DFT results

Within r²SCAN, Y₂PdSb₂ in R3m is found to have a net moment of 0.00 μB per atom.

Ho₃Pt₄ in R3̄ was studied in r²SCAN (remark: 4f moments left out), where its net moment equals 0.00 μB per atom.

MgHgTe₂ in I4̄2d was studied in HSEsol, where its net moment equals 0.00 μB per atom.

Within r²SCAN, YRh3C in Pm-3m is found to have a net moment of 0.00 μB per atom.

Within r²SCAN, RbPd₂Se₃ in P3̄m1 is found to have a net moment of 0.00 μB per atom.

Within r2SCAN+rVV10, Nb4N5 in I4/m is found to have a net moment of 0.00 μB per atom.

Ag₂ZrTe₃ in C2/m was studied in r²SCAN, where its net moment equals 0.00 μB per atom.

Bi₂Mg₄O₉ in P3̄c1 was studied in HSE06, where its net moment equals 0.00 μB per atom.

Within r2SCAN+rVV10, TlHfSe₂ in P3̄m1 is found to have a net moment of 0.00 μB per atom.

Within r²SCAN, AcN in Fm3̄m is found to have a net moment of 0.00 μB per atom.

Within PBEsol, Zr4In2N in I41/amd is found to have a net moment of 0.00 μB per atom.

Within r2SCAN+U, 12R-Rb2LiFeF6 in R-3m (remark: the magnetic order is undecided) is found to have a net moment of 0.00 μB per atom.